1. SrLaMnNbO6 (space group Pc), (011) surface: r2SCAN (remark: may be polar) surface energy per unit area 1.19 J/m²
2. La36CrW5O72 (space group P-1): r2SCAN mean atomic volume 16.0 Å^3/atom
3. Nb2CaN4 (space group #62): r2SCAN magnetic moment per atom 0.00 Bohr magnetons per atom
4. RhTbSb (space group #62): r2SCAN+rVV10 mean atomic volume 21.0 Å^3/atom
5. CsCl-type PdSc(221) surface: PBEsol E_vac − EF 3.49 eV
6. In2MgNd3(11-20) surface (space group #164): the study of a molecule's splitting in DFT (r2SCAN, on a path from the gas that only a learned potential relaxed) (remark: on (11−20)) kinetic barrier to dissociative adsorption of H2 gas with the r2SCAN meta-GGA 0 eV
7. MnW5B18 (space group #156): LDA rigidity modulus 236 GPa, Young's modulus E 562 GPa
8. Ho3SbO7(011) surface (space group #63): r2SCAN surface energy per unit area 1.11 J/m²
9. RhCr3N (space group #221): r2SCAN rigidity modulus 100 GPa, Young's modulus E 248 GPa
10. Ti8C4O3 (space group #12): r2SCAN magnetic moment per atom 0.00 Bohr magnetons per atom
11. NbBa2Li3N4 (space group #15): r2SCAN+rVV10 calculated bandgap 2.82 eV
12. MgGeTeO6 (space group P-31c): r2SCAN+rVV10 incompressibility 144 GPa
13. CrB-type GaNd: r2SCAN+rVV10 (remark: 4f moments left out; the magnetic order is undecided) maximum local magnetic moment 0.10 Bohr magnetons, saturation magnetization 0.07 T, Fermi-level spin polarization magnitude 39 %
14. ordered Mg0.5Cd0.5SiP2 (space group #121): HSE06 calculated bandgap 1.42 eV
15. Au6Pd(21-37) surface (space group #166): PBEsol surface energy per unit area 1.21 J/m²
16. Pd8OsSe15 (space group R3): r2SCAN+rVV10 mass per unit volume 7.78 g/cm³, E_hull (compound itself excluded from the hull) 167 meV per atom, E_coh 3.69 eV/atom, density of states at the Fermi level 0.56 per eV per atom